Computed values

| Crystal | Case | Theory | Remark | Lower limit of log10 of the uptake rate on TiN(100) over that on Al2O3 at 250 °C | Upper limit of log10 of the uptake rate on TiN(100) over that on Al2O3 at 250 °C |
|---|---|---|---|---|---|
| uncovered TiN(100) compared with amorphous Al2O3 having an OH density of 7.2 nm⁻² | initial uptake of WF6 after the inhibitor acetic acid (100 Pa; a full layer wherever it stays), precursor partial pressure 10 Pa | transition-state theory on optB88-vdW//r2SCAN+rVV10 (no better than guessing on published processes) | r2SCAN+rVV10 missed its lab check on sticking probabilities; first steps on ideal surfaces, not a film's selectivity; one patch of a glass that a learned potential made; the limits are for a further step that takes 1 s or no time; the slab has a lower form; this approach missed its lab check on selectivity; uptake on TiN(100) is rough | 3.5 | 16.2 |